Calculated properties

Co2AgSi2 [P4/mbm, No. 127] by SCAN+rVV10 → DOS within ~0.2 eV of EF 0.298 states/eV per atom
Pt3Pd3Ge2Si [P-6, No. 174] by r²SCAN+SOC → DOS within ~0.2 eV of EF 0.192 states/eV per atom
Rh2GaB2 [I4/mmm, No. 139] by PBEsol → DOS within ~0.2 eV of EF 0.331 states/eV per atom, intraband plasma frequency ωp (isotropic average) 4.319 eV, unscreened plasma energy in the basal plane 4.937 eV, intraband plasma energy for polarisation parallel to the c axis 2.687 eV, ⟨ρλ⟩ (orientational average) 12.94 10⁻¹⁶ Ω m², ρ0λ within the basal plane 9.799 10⁻¹⁶ Ω m²
ScHf4Ti [Amm2, No. 38], (100) biaxial strain, ε = -1.2% by r2SCAN → DOS within ~0.2 eV of EF 0.684 states/eV per atom, energy relative to the unstrained structure 3.885 meV per atom, average in-plane stress (σxx + σyy)/2 (tensile > 0) -2.436 GPa
ZrGaAl2 [I4/mmm], at 20 GPa by vdW-DF3-opt1 → DOS within ~0.2 eV of EF 0.291 states/eV per atom, average vF 6.771 10⁵ m/s
BaAg2Sn2 [I4/mmm, No. 139], (100) biaxial strain, ε = +1.5% by HSE06 → DOS within ~0.2 eV of EF 0.344 states/eV per atom, energy relative to the unstrained structure 3.673 meV per atom, average in-plane stress (σxx + σyy)/2 (tensile > 0) 1.438 GPa
B19 NbPt, uniaxial strain ∥ [001]: -0.8% by LDA (VWN) → DOS within ~0.2 eV of EF 0.851 states/eV per atom, average vF 4.096 10⁵ m/s
V2TiS5Te [P3m1, No. 156] by SOGGA → DOS within ~0.2 eV of EF 0.578 states/eV per atom, spin polarisation of the electronic states near the Fermi level -28.92 %, largest atomic spin magnetic moment 0.691 μB
NbMoSe3Te [P3m1, No. 156], (0001) biaxial strain, ε = -3% by r²SCAN+D3(BJ) → DOS within ~0.2 eV of EF 0.544 states/eV per atom, energy relative to the unstrained structure 25.33 meV per atom, average in-plane stress (σxx + σyy)/2 (tensile > 0) -6.262 GPa
Er2In2S [R-3m, No. 166] by HSE06 → DOS within ~0.2 eV of EF 1.112 states/eV per atom, spin polarisation of the electronic states near the Fermi level -74.11 %, largest atomic spin magnetic moment 2.142 μB
As2Sb2S3 [R-3m] by r²SCAN+D3(BJ) (remark: doubtful: it relaxed to a cell whose proportions differ from the given one's by over 8%) → DOS within ~0.2 eV of EF 0.128 states/eV per atom
PdAgZn [I4mm, No. 107] by HSE12s (remark: doubtful: it relaxed to a cell whose proportions differ from the given one's by over 8%) → DOS within ~0.2 eV of EF 0.289 states/eV per atom, average vF 9.817 10⁵ m/s, modulus of rigidity (Hill average) 29.46 GPa, isotropic Young's modulus in the Voigt–Reuss–Hill (VRH) scheme 80.77 GPa, C11 117.1 GPa, C12 96.10 GPa
SrMgTiPt2 [I-4m2, No. 119] by LDA → DOS within ~0.2 eV of EF 0.927 states/eV per atom
Sn2SSeTe2 [P3m1, No. 156] by HSEsol → DOS within ~0.2 eV of EF 0.118 states/eV per atom
Hf2V3Co [R-3m, No. 166], uniaxial strain ∥ [11-20]: -2% by r2SCAN → DOS within ~0.2 eV of EF 0.656 states/eV per atom, energy relative to the unstrained structure 3.163 meV per atom, tension-positive uniaxial stress -3.076 GPa
Ta2SiB [P6_3/mmc, No. 194], in the unit cell of Ta2GaB by N12 → DOS within ~0.2 eV of EF 0.357 states/eV per atom
CuGaW2O6 [R3, No. 146] by PBEsol → DOS within ~0.2 eV of EF 0.501 states/eV per atom
rock-salt chromium monocarbide by revTPSS → DOS within ~0.2 eV of EF 0.810 states/eV per atom, average vF 2.442 10⁵ m/s, spin polarisation of the electronic states near the Fermi level 61.88 %, largest atomic spin magnetic moment 1.815 μB
Ti2Cu [I4/mmm, No. 139] by HSE06 → DOS within ~0.2 eV of EF 0.319 states/eV per atom, average vF 4.971 10⁵ m/s
Ag2Al [Cmcm, No. 63] by r²SCAN+rVV10 → DOS within ~0.2 eV of EF 0.268 states/eV per atom
Ni2Al3 [P63/mmc] by rMS-RPBEl → DOS within ~0.2 eV of EF 0.457 states/eV per atom
WCoPt [Imm2, No. 44], uniaxial strain ∥ [010]: +2% by LDA → DOS within ~0.2 eV of EF 0.798 states/eV per atom, average vF 4.024 10⁵ m/s, energy relative to the unstrained structure 3.597 meV per atom, tension-positive uniaxial stress 4.475 GPa
SrPt2Zn3 [P6/mmm] by PBEsol → DOS within ~0.2 eV of EF 0.345 states/eV per atom
Ag (silver), uniaxial [111] strain of +1.6%, laterally clamped by SCC-DFTB (tight binding) → DOS within ~0.2 eV of EF 0.342 states/eV per atom, average vF 11.60 10⁵ m/s, energy relative to the unstrained structure 2.194 meV per atom, tension-positive uniaxial stress 2.319 GPa